DFT results

the aqueous cleavage of the Ga-O bond of Ga(OH)2(H2O)-OZn(OH)(H2O)2 (a cluster model of an oxide of In, Ga, Zn or Sn, such as IGZO or ITO) by acid hydrolysis with H3O⁺, 3 further explicit waters, etchant at 1 mol/L, hydrolysis
functional: LC-ωPBE-D3(BJ)/SMD//B3LYP-D4
remark: this method missed its lab check; the change with temperature is unreliable; the metal has fewer neighbors than in many solids, so may react far more easily than its film; the metal may hold too few waters; ωB97M-V's barriers on metals are below measured ones; forms with a further bridge, which can be much lower, were left out
log10 of the Eyring rate per bond in s⁻¹ (80 °C, 1 mol/L of etchant): 3.2
log10 of the Eyring rate per bond in s⁻¹ (160 °C, 1 mol/L of etchant): 4.8

diamond cubic silicon (Fd-3m, #227), substitutional Zn, charge 0, spin 1, about C3v symmetry, nucleus: Si with 4 Si at 2.35 to 2.37 Å, 3.84 Å from the atom with the most spin, mean of 6 alike
functional: HSE06
remark: the ground state is unsure; sensitive to the k-mesh; the isotropic part lacks core polarization
isotropic ²⁹Si hyperfine coupling a: -1.53 MHz
axial ²⁹Si hyperfine coupling b (A∥ = a + 2b): -2.28 MHz

M-phase (P21/c) Hf0.5Zr0.5O2 (110) film with 6 layers of metal ions and vacuum on both sides, alternately stacked hafnium and zirconium planes, uncoated
functional: r2SCAN+rVV10
remark: this method missed its lab check
change from the bulk in the spacing between cation layers 1 and 2 (counted from the surface, mean of both faces): -17.4 %
change from the bulk in the spacing between cation layers 2 and 3 (counted from the surface, mean of both faces): 8.6 %
change from the bulk in the spacing between cation layers 3 and 4 (counted from the surface, mean of both faces): -8.7 %

InGaZnO4 (amorphous, low density, 5.24 g/cm³), O atom (neighbours Zn at 1.93 Å (which has 4 O), In at 2.01 Å (3 O), In at 2.12 Å (5 O); 2.68 Å from the defect) at an O vacancy (charge +1; the missing O was bonded to 3 In and 1 Zn; nearest metals In at 1.6 Å, In at 2.0 Å, In at 2.8 Å, Zn at 2.8 Å and Zn at 3.3 Å)
functional: LAK on r2SCAN geometries
remark: not checked against measurements; a learned potential made the glass; this form is never the stable one in HSE06
isotropic ¹⁷O hyperfine coupling: -45.0 MHz
principal ¹⁷O hyperfine value (smallest in size): -28.1 MHz
principal ¹⁷O hyperfine value (middle in size): -28.7 MHz
principal ¹⁷O hyperfine value (largest in size): -78.1 MHz

reaction Al(acac)(CH3)* → Al(CH3)* + acac* on Rh(111), acac: acetylacetonate
functional: optB88-vdW//rev-vdW-DF2
remark: this method puts whole depositions too far uphill
reaction energy (each species adsorbed separately): 1.08 eV

SiOCH model surface of methylated a-SiO2 (2.8 Si-CH3/nm², 1.4 OH/nm²), reaction O-H* + B2H6 → O-BH2* + BH3* + H2 (with further changes of bonds), supercell area 1.45 nm², p_gas = 10 Pa
functional: transition-state theory on rev-vdW-DF2//r2SCAN+rVV10
remark: not checked against measurements; one patch of a glass that a learned potential made; other bonds change too; the slab may have a lower form
Arrhenius activation energy of desorption of the gaseous product (250 °C): 0.16 eV
log10 of the rate constant of desorption of the gaseous product in s⁻¹ (250 °C): 11.3

hydroxylated monoclinic ZrO2(-111), with 4.5 bridging OH per nm², tetrakis(dimethylamido)hafnium adsorbed on a full inhibitor layer of bis(dimethylamino)dimethylsilane (bound by SiMe2(NMe2)2 + H* → SiC4H12N* + C2H7N; 2.3 per nm²), 1.33 nm² cell
functional: transition-state theory on HSE06-D3(BJ)//r2SCAN+rVV10
remark: not checked against measurements; the reference layer relaxed to a lower form; with estimated vibrations
log10 of the rate constant of molecular desorption in s⁻¹ (150 °C): 12.8

ruthenium cluster containing 5 atoms, supported on copper(111), putative global minimum, unreacted with the surface
functional: r2SCAN+rVV10
remark: this method missed its lab check
binding energy per atom against isolated adatoms (positive if bound): 1.30 eV
energy to detach one atom as an isolated adatom: 1.22 eV
energy per atom relative to the bulk metal: 1.92 eV
binding energy per atom against free atoms (positive if bound): 4.75 eV
energy to split into adsorbed clusters of 3 and 2 atoms: 1.94 eV

Σ25 (430)[001] symmetric tilt grain boundary in CsCl-type RuAl
functional: r2SCAN
remark: not checked against measurements; may depend on the cell's size
grain boundary energy: 1.488 J/m²
excess volume per area: 0.27 Å

gaseous BH2(NH2), name: aminoborane
functional: PBE0-D3(BJ)//ωB97X-D3(BJ)
vertical ionization energy: 11.28 eV

amorphous indium gallium zinc oxide with an atomic ratio of In:Ga:Zn = 1:3:6, Zn atom (bonded to 4 O; 3.05 Å from the defect) at an O vacancy (charge +2; the missing O was bonded to 1 In and 2 Zn; nearest metals In at 2.3 Å, Zn at 2.6 Å, Zn at 2.9 Å, Zn at 2.9 Å and Zn at 3.1 Å)
functional: LAK on r2SCAN geometries
remark: such values missed their lab check; a learned potential made the glass
quadrupole coupling C_Q of ⁶⁷Zn: 21.5 MHz

the reaction HfCl2* → HfCl* + Cl* on Hf/N-terminated HfN(100)
functional: harmonic transition-state theory on optB88-vdW//rev-vdW-DF2
remark: the same calculation in rev-vdW-DF2 missed its lab check on barriers
log10 of the forward rate constant in s⁻¹ (200 °C): -0.3
log10 of the forward rate constant in s⁻¹ (300 °C): 2.0
log10 of the forward rate constant in s⁻¹ (400 °C): 3.6

cubic cadmium sulphide (F-43m, #216), Co interstitial
functional: DD-RSH-CAM
remark: this charge state isn't settled
distance from the Co atom to its nearest neighbour, S (charge +2): 2.41 Å

non-crystalline SiBCN with 8 atom % H (represented by Si28B24N54C8H10), reaction B-C + H2 → B-H + H-C of one molecule with one B-C bond, at one 1.57 Å bond picked as typical, with the attacked B bonded to 2 N and 1 C, and the leaving C to 2 B and 2 Si at angles of 108°, 113° and 114° to the bond, with the molecule beside it, before it reacts
functional: r2SCAN+rVV10
remark: the glass is a bond-switching model
Bader charge of the attacked B: 2.14 e
Bader charge of the leaving C: -2.71 e
Bader charge of the molecule's attacking H: -0.02 e
Bader charge of the transferred H: -0.01 e

Ga2O3 in the amorphous phase, O atom (neighbours Ga at 1.89 Å (which has 5 O), Ga at 2.05 Å (5 O), Ga at 2.07 Å (4 O), Ga at 2.16 Å (5 O); 3.45 Å from the defect) at an O vacancy (charge +2; the missing O was bonded to 3 Ga; nearest metals Ga at 2.4 Å, Ga at 2.5 Å, Ga at 2.6 Å, Ga at 3.5 Å and Ga at 3.5 Å), broadening of 1 eV, energy axis shifted so the ZnO peak matches experiment
functional: r2SCAN with half a core hole
remark: such values missed their lab check; a learned potential made the glass; includes a lasting rearrangement of the glass
onset of the O K-edge absorption (where the cross-section reaches 0.25 Mb): 532.07 eV
centroid of the O K-edge absorption (over 528 to 548 eV): 539.28 eV
peak energy of the O K-edge absorption (1st of 3 peaks): 534.3 eV
peak energy of the O K-edge absorption (2nd of 3 peaks): 537.1 eV
peak energy of the O K-edge absorption (3rd of 3 peaks): 541.2 eV

amorphous indium gallium zinc oxide with an atomic ratio of In:Ga:Zn = 1:4:1, In atom (bonded to 6 O; 3.79 Å from the defect) at interstitial H (charge -1; as H on metal; nearest metals In at 1.9 Å, In at 2.0 Å, Zn at 2.8 Å, In at 2.9 Å and Ga at 3.2 Å)
functional: r2SCAN
remark: such values missed their lab check, which had only other elements; a learned potential made the glass; usually not the lowest form at this charge
quadrupole coupling C_Q of ¹¹⁵In: -180 MHz
field-gradient asymmetry η: 0.62

one V atom on free-standing monolayer 1H-MoS2 with O in place of one S of the upper face, at the transition state for passing through
functional: r2SCAN+rVV10
shortest V-Mo distance: 2.35 Å
deformation energy of the sheet: 6.78 eV

layered hexagonal phase of GaN with a scandium cation fraction of 41.7%, constrained to stay flat, Ga28Sc20N48 SQS supercell, one configuration, coherent with wurtzite (0001) at +1% biaxial strain
functional: r2SCAN+rVV10
mean Bader charge of Ga: 1.67 e
mean Bader charge of Sc: 1.88 e
mean Bader charge of N: -1.76 e

the reaction SiH3SiH2SiH2* → SiH3SiH2* + SiH2* on Si-terminated TiSi(210) (axes b < c < a)
functional: optB88-vdW//rev-vdW-DF2
remark: not checked against measurements; an adsorbate has partly split
reaction energy (each species adsorbed separately): -0.16 eV

cobalt disilicide (Fm-3m, #225), free-standing (110) nanofilm (thickness 0.75 nm), 4 monolayers
functional: RPBE on rescaled r2SCAN geometries
remark: not checked against measurements
excess energy over the bulk crystal (0 K): 0.328 eV/atom
excess energy per nominal surface area (0 K): 1.54 J/m²

an isolated pair of neutral Ar and Nb atoms, lowest electronic state found, head-on collision, by centre-of-mass energy
functional: scalar-relativistic CCSD(T)
remark: not checked against measurements
distance of closest approach (at 1000 eV): 0.554 Å
distance of closest approach (at 3000 eV): 0.3788 Å

native copper oxide modeled as Cu2O(100) with 5.6 bridging OH nm⁻², reaction O-[C3H9Si]* + Ru(EtCp)2 → O-Ru(EtCp)* + [C3H9Si]EtCp (Ru(EtCp)2 = bis(ethylcyclopentadienyl)ruthenium) at a full inhibitor layer of (dimethylamino)trimethylsilane (bound by SiMe3(NMe2) + H* → SiC3H9* + C2H7N; 2.8 per nm²), less one molecule per cell,, supercell area 1.43 nm², p_gas = 10 Pa
functional: transition-state theory on optB88-vdW//r2SCAN+rVV10
remark: not checked against measurements; from a constrained structure, not a true saddle; with estimated vibrations
log10 of the rate constant of the reaction from the adsorbed state in s⁻¹ (250 °C): -36.5

gaseous Ir(SiH3)(CO)3, name: tricarbonyl(silyl)iridium
functional: ωB97M-V//ωB97X-D3(BJ)
remark: not checked against measurements
vertical ionization energy: 8.60 eV
adiabatic ionization energy: 8.23 eV
vertical electron affinity: 1.46 eV
adiabatic electron affinity: 1.87 eV
anion vertical detachment energy: 2.65 eV

an extra Zn atom in amorphous TiO2, charge +2, Fermi level at mid-gap, mean over cells' lowest sites
functional: r2SCAN+rVV10 on r2SCAN geometries
remark: not checked against measurements; a learned potential made the glass
solution energy (against bulk Zn): -2.88 eV
solution energy (against a free Zn atom): -4.56 eV